Simulation summary

Zn₂SiGeP₂Sb₂ (P1, #1) (1 + 1 superlattice) was studied in HSE06 hybrid DFT, where its volume equals 23 Å³/atom.
Within SevenNet-l3i5 (machine-learned potential), Ba2Sr2AgAuO4F2 (C2/m) (4 + 4 superlattice) is found to have a bulk modulus of 40 GPa.
Within DFT-LDA, Ru2SiGe (Fm-3m) (1 + 1 superlattice) is found to have an energy of formation of -0.5 eV/atom.
CrRu₂Zn₂ (I4/mmm, #139) was studied in DFT (PBEsol), where its energy of formation equals 0.0 eV/atom.
Within optB86b-vdW, Hg₂OTe (I-42d, #122) (remark: doubtful: it includes the strain energy of another functional's geometry) is found to have an energy of formation of -0.1 eV/atom.
Within vdW-DF-cx, Nb₂NiPt (Pmm2, #25) (1 + 1 superlattice) is found to have a density of states within about 0.4 eV of the Fermi level of 0.951 states/eV per atom.
LaYCd6 (P4/mmm) (1 + 1 superlattice) was studied in DFT (PBEsol), where its energy of formation equals -0.3 eV/atom.
Fe₃AlSiGe (Pmma, #51) (2 + 2 superlattice) was studied in DFT (PBEsol), where its theoretical band gap equals 0.0 eV.
Within GW (G0W0@r2SCAN), yttrium tantalate (Cmc2₁, #36) is found to have a theoretical band gap of 5.4 eV. Measurements on YTaO4 (phase not stated) find an optical gap of 5.1 eV (absorbance spectrum).
Within r2SCAN meta-GGA, LaYIr₂AlGa₂ (Cm, #8) (1 + 1 superlattice) is found to have a volume of 20 Å³/atom.
BeCd₂SSe₂ (Imm2, #44) was studied in PET-OMat-S (machine-learned potential), where its volume equals 24 Å³/atom.
Within r2SCAN meta-GGA, Co₂CuAl₂ (I4mm, #107) is found to have a density of 6.837 g/cm³, a mean distance to the nearest neighbour of 2.436 Å, a lattice constant a of 2.820 Å, a lattice constant c of 14.37 Å and a mean distance from Co to its 8 nearest neighbours of 2.451 Å.
Within vdW-DF-C09, TaVIr2 (P4/mmm) (1 + 1 superlattice) (remark: doubtful: it includes the strain energy of another functional's geometry) is found to have an energy of formation of -0.6 eV/atom.
MoCo₃Ni₄ (I4/mmm, #139) was studied in r2SCAN meta-GGA, where its theoretical band gap equals 0.0 eV.
Co₄NiPt (Pmn2₁, #31) (2 + 2 superlattice) was studied in SevenNet-0 (machine-learned potential), where its elastic Debye temperature equals 322.4 K.
CrFeIr₆ (P4/mmm, #123) (1 + 1 superlattice) was studied in PBEsol+DMFT, where its largest lasting moment of a d shell in the paramagnet equals 1.688 μB, its largest instantaneous moment of a d shell equals 2.329 μB and its mass enhancement of the quasiparticles equals 1.960.